compound	symmetry	system	method	remark	result
cobalt	P63/mmc	alternating A- and B-type close-packed steps on the (0001) surface, 1 ML high, unreconstructed	r2SCAN+rVV10 on rescaled PBEsol geometries	this method missed its lab check	isolated-step energy per unit length (extrapolated from terrace widths of 4.3 to 10.6 Å) 195.5 meV/Å
HfSiO4	I41/amd	N on O's site next to Ti on Hf's site, charge 0, spin 1/2, about Cs symmetry, nucleus: O with 1 Si at 1.62 Å and 2 Hf at 2.11 to 2.26 Å, 2.84 Å from the atom with the most spin, mean of 2 alike	HSE06 hybrid DFT	the sign means little, as η is near 1	nuclear quadrupole coupling constant of ¹⁷O -2.77 MHz; nuclear quadrupole coupling asymmetry η 0.98
bulk ZnCl2	Pna21	etch reaction ZnCl2(s) + 2 PEt3(g) → ZnCl2(PEt3)2(g)	rev-vdW-DF2//r2SCAN+rVV10	only r2SCAN+rVV10 has a lab check's verdict	overall reaction energy per removed atom -0.81 eV
one additional O atom incorporated in an amorphous W2N matrix	-	one model cell, minimum-energy site, neighbouring W atoms at 2.08, 2.22, 2.30, 2.37 and 2.46 Å	r2SCAN meta-GGA	a most stable site has a host atom moved to another place, and a lower one may have been missed; a learned potential made the glass	frequency of the lowest of three localized O vibrations with the host held fixed 231 cm^-1; vibrational wavenumber of O in the frozen host (intermediate of three modes) 370 cm^-1; highest of the three local vibrational mode (LVM) frequencies of O in the frozen host 489 cm^-1
gaseous SiPhCl2	-	name: dichloro(phenyl)silicon	binary-encounter-Bethe (BEB) theory on G0W0 levels//ωB97X-D3(BJ)	not checked against measurements	⟨σ_ion v⟩ for Maxwellian electrons at kT_e = 2 eV 7.4e-16 m³/s; ⟨σ_ion v⟩ for Maxwellian electrons at kT_e = 3 eV 5.6e-15 m³/s; ⟨σ_ion v⟩ for Maxwellian electrons at kT_e = 5 eV 3.5e-14 m³/s; ⟨σ_ion v⟩ for Maxwellian electrons at kT_e = 10 eV 1.7e-13 m³/s
iridium oxide	P42/mnm	Li diffusion via vacancies, substitutional on the Ir site, paired with V_Ir	RPBE on r2SCAN geometries	not checked against measurements; a structure wasn't relaxed in its final electronic state; activation energies built on it missed their lab check	diffusion barrier along [001] 3.76 eV; upper limit of the migration energy within the (110) plane 4.20 eV; upper bound on the 3D migration barrier 4.51 eV
tetragonal lead titanate	-	Mn-for-Ti substitution	HSE06 hybrid DFT	a charge may not be stable; this method missed its lab check	minimum stable charge state -3 e
reaction Ru(CH2CHCH2)2(cod)* → Ru(cyclo[CCH2CH2CHCHCH2CH2CH])(CH2CHCH2)2* + H* on Ru(0001) precovered with 1.9 CH2CHCH2 per nm²	-	1.59 nm² cell, cod: 1,5-cyclooctadiene	r2SCAN+rVV10//rev-vdW-DF2	the same calculation in rev-vdW-DF2 missed its lab check on clean surfaces' barriers; the barrier may be too high, as the path starts above the reactants' lowest state	Ea from the adsorbed reactant 1.25 eV; coverage-induced shift of the transition-state energy from its clean-surface value, both relative to the gas phase 0.86 eV